Simulation summary

* Si vacancy with added 3 H near the interface of nitrided SiO2 on 4H-SiC(11-20), 2.2 Å on the 4H-SiC side of interface 1: HISS (remark: one site in one model; shallow levels aren't counted) stable charge state in the p-type limit (EF at the top of the 4H-SiC valence band) 1 e, stable charge q for a Fermi energy at the 4H-SiC conduction-band edge -1 e